DFT results

Crystal; Case; Theory; Remark; Nuclear quadrupole coupling constant C_Q of ⁶⁷Zn [MHz]
amorphous InGaZnO4 of low density (4.75 g/cm³); "Zn atom (bonded to 4 O; 2.98 Å from the defect) at an O vacancy (charge +2; the missing O was bonded to 1 In, 1 Ga and 2 Zn; nearest metals Zn at 1.9 Å, Ga at 2.2 Å, In at 2.6 Å, Zn at 2.7 Å and Zn at 3.0 Å)"; HSE06 on r2SCAN geometries; "such values missed their lab check; a learned potential made the glass; includes a lasting rearrangement of the glass"; 34.0
amorphous 1:4:1 indium-gallium-zinc oxide; "Zn atom (bonded to 4 O; 3.14 Å from the defect) at an O vacancy (charge 0; the missing O was bonded to 3 Ga; nearest metals Ga at 1.2 Å, Ga at 1.7 Å, Ga at 3.0 Å, Zn at 3.1 Å and Ga at 3.5 Å)"; HSE06 on r2SCAN geometries; "such values missed their lab check; a learned potential made the glass"; -34.5